Simulation summary

According to DFT-PBEsol, Sc7O2N5 (C2/m) (wavelength: 633, thickness: 10) has a difference in %R between polarizations (λ = 633 nm) of 4 points, an average 400–700 nm optical absorption per particle volume for a small spherical nanoparticle in water of 5.7 μm² per μm³, an average 700–1350 nm optical absorption per particle volume for a small spherical nanoparticle in water of 35.2 μm² per μm³ and an average interband ε2 from 800 to 2500 nm of 2.3.